First-principles data

PBEsol predicts that InCdBiBr5Cl (P1) has an effective mass of electrons of 0.91 m₀.